* [Mg(C2HO4)(H2O)4]+ in aqueous media, octahedral, singlet, ligand bound by 2 carboxyl O, protonated at carboxyl O; ligand, in any protonation state: oxalate: B3LYP-D4/C-PCM with no outer waters Mg–O(carboxy) bond length, shortest 2.066 Å, longest bond distance between Mg and a carboxyl O of the ligand 2.157 Å, min. Mg–water bond length 2.067 Å, longest Mg–OH2 bond length 2.085 Å